DFT results

When trigonal ScCu$_2$AlO$_4$ (scandium copper aluminum oxide) in P-3m1 is calculated with r2SCAN meta-GGA (remark: without LO-TO splitting), the ω$_{max}$(Γ) is 771 cm-1.